Computed values

| formula | symmetry | system | lab value | method | remark | result |
|---|---|---|---|---|---|---|
| Cu2ZnSiTe2Se2 | P1 | - | - | DFT-r2SCAN | - | electron band mass 0.13 m_0 |
| NbMoCN | P-6m2 | neutral Nb on the Mo site (Nb(Mo)), 32-atom supercell | - | DFT-HSE06 | - | density of states within about 0.4 eV of the Fermi energy 0.301 states/eV per atom |
| SrMgPdSi2 | I-4m2 | (100) surface, 4.2 Å film | - | DFT-HSE06 | - | theoretical band gap 0.00 eV |
| HgZn2SeTe2 | P1 | neutral vacant Te site (Va(Te)) (site 1 of 4), 24-atom supercell | - | PBEsol0 | - | theoretical width of the largest electronic gap close to EF 1.607 eV; theoretical energy gap between occupied and unoccupied states 1.607 eV |
| CdZn4S5 | Imm2 | (100) face, 3.8 Å thick layer | - | r²SCAN+D3(BJ) | - | CBM depth below vacuum 3.23 eV |
| GdPt2In | P63/mmc | (10-10) face, 7.9 Å thick layer | - | DFT-PBEsol | - | density of states within about 0.2 eV of the Fermi energy 0.665 states/eV per atom; spin polarization ratio near the Fermi energy -21.43 %; largest local spin magnetic moment μ_spin 6.963 μB |
| cubic AlP | - | - | Debye temperature 687 K (300 K) | DFT-r2SCAN | - | longitudinal wave velocity of the polycrystalline aggregate 8.251 km s⁻¹; polycrystalline transverse sound velocity 4.695 km s⁻¹; Debye temperature from elastic constants 567.2 K |
| Ag2GaAlO4 | I-4 | - | - | DFT-PBEsol | doubtful: the gap is so narrow that the bands may be inverted | electron band mass 0.23 m_0 |